compound	space group	functional	remark	energy relative to the composition-weighted average of Zr₂CoGe and Ti₂CoGe in their Pmc21 forms [meV per atom]
Co1 Ge1 Ti1 Zr1	Pmc2₁	r²SCAN	doubtful: the cell and its end members may not have kept one structure	22.56